First-principles data

With hybrid DFT (HSE06), we obtain for YV2Ga2 (I4/mmm) (at 10 GPa) a calculated band gap of 0.00 eV.
With DD-RSH-CAM, we obtain for B<sub>3</sub>PAsSb (Cm) (uniaxially strained by -1.6% along [100]) a calculated band gap of 1.29 eV.